PET-OMat-S (machine-learned potential) gives monoclinic CuAg3Sb4 in Cm a highest Gamma-point phonon wavenumber of the calculated cell of 175.0 cm^-1. MACE-MPA-0 (machine-learned potential) gives monoclinic tripotassium hydrogen diselenate in C2/m a highest Gamma-point phonon wavenumber of the calculated cell of 1555 cm^-1. MACE-MPA-0 (machine-learned potential) predicts that Sr2Cu3S2O3 in Imm2 has a highest Gamma-point phonon wavenumber of the calculated cell of 458.8 cm^-1. MACE-MPA-0 (machine-learned potential) gives monoclinic Zr2Nb9 in C2/m a highest Gamma-point phonon wavenumber of the calculated cell of 186.2 cm^-1. GGA-PBEsol predicts that monoclinic AgAlS2O8 in C2/m has a highest Gamma-point phonon wavenumber of the calculated cell of 1222 cm^-1. GGA-PBEsol gives orthorhombic In2Ga2Te3S in Fmm2 a highest Gamma-point phonon wavenumber of the calculated cell of 333.9 cm^-1. SevenNet-l3i5 (machine-learned potential) gives tetragonal Nb2MoW3Cr2N4 in I4mm a highest Gamma-point phonon wavenumber of the calculated cell of 792.2 cm^-1 and a ΔE_mix vs. P4mm NbMo2CrN2 and P4mm NbW2CrN2 of 2.871 meV atom⁻¹. GGA-PBEsol predicts that monoclinic Cs2Hg2Br2I3Cl in Pm has a highest Gamma-point phonon wavenumber of the calculated cell of 237.8 cm^-1.